DFT results

## amorphous SiO₂ with a surface F density of 4.1 nm⁻², tetrakis(ethylmethylamido)hafnium adsorbed, slab cell with a surface area of 1.45 nm²
transition-state theory on rev-vdW-DF2//r²SCAN+rVV10 results
remark: not checked against measurements; one patch of a glass that a learned potential made; the slab has a lower form
base-10 logarithm of the rate constant for desorption of the intact molecule in s⁻¹ at 150 °C: 11.0